Calculated properties

Calculations on a surface Ru atom (bonded to 9 Ru, and to Co of the adsorbate; level with the adsorbate-free surface's top heavy atom) beside reacted CoCp(CO)2 (split into C6H5CoO (on Ru) and CO (on Ru)) on bare Ru(0001) (coverage 0.99 per nm²) with RPBE ΔSCF on r²SCAN+rVV10 geometries (remark: its lab check passed, but had no case like this; other products may be lower) yield a Ru 3d5/2 binding energy (referenced to the Fermi level, calibrated to one measured line) of 279.77 eV and a binding energy offset of the ruthenium 3d5/2 photoemission peak from the substrate's own peak of -0.23 eV.
With PBEsol ΔSCF on r²SCAN+rVV10 geometries, we obtain for a surface Ru atom (bonded to 6 Al and 4 Ru, and to N of the adsorbate; 0.2 Å above the adsorbate-free surface's top heavy atom) beside intact adsorbed HNMe2 on bare (110) face of RuAl (surface concentration Γ = 1.00 nm⁻²) (remark: its lab check passed, but had no case like this; its calibration, in a metal, may not carry over) a Ru 3d5/2 binding energy (referenced to the Fermi level, calibrated to one measured line) of 278.91 eV.